Calculated properties

Ba₃V₂S₈ (space group No. 166), NM calculation / DFT-PBE / formation energy -1.21 eV per atom
NaNdS2 (space group R-3m) / DFT (r2SCAN) / formation energy -2.08 eV per atom
NaNiO2 (space group Cc) / r²SCAN+U / theoretical least direct gap 0.62 eV
KBaPt₂As₂ (space group No. 187) / DFT (r2SCAN) / formation energy -0.81 eV per atom
BiSiSe₃ (space group No. 148) / r²SCAN+rVV10 / density 5.74 g/cm³ / energy above competing phases -29 meV/atom / cohesive energy 3.57 eV/atom
RbMnTiO₄ (space group No. 12) / r²SCAN+U+rVV10 / volume 13.0 Å³ per atom
K2HfSe3 (space group C2/c) / DFT-PBE / magnetic moment 0.00 μB per atom
CsSnF₃ (space group No. 160) / DFT-PBE / formation energy -2.49 eV per atom
Pd₂PbSn₃ (space group No. 160) / PBEsol, from the elastic constants / longitudinal sound speed of a polycrystal 3.48 km/s / shear sound speed of a polycrystal 1.47 km/s / Debye temperature from the elastic constants 174 K
CeIr2GaSi (space group P4/nmm) / DFT-PBE / energy above competing phases -40 meV/atom
LiTlO2 (space group I41/amd), compare: structure / RPBE against the same structure / energy in RPBE above the lower structure in its try's report 51 meV per atom
Cs₂Hg(SeO₃)₂ (space group No. 166) / DFT (r2SCAN) / volume 19.2 Å³ per atom
quadruple perovskite BiMn₇O₁₂ (space group No. 8) / r²SCAN+U / magnetic moment 1.40 μB per atom
RbCoBr₃ (space group No. 221) / r²SCAN+U / magnetic moment 0.00 μB per atom
ReO₃Cl (space group No. 14) / r²SCAN+rVV10 / volume 17.8 Å³ per atom
RbK₄Cl₅ (space group No. 12) / r²SCAN+rVV10 / theoretical band gap 5.74 eV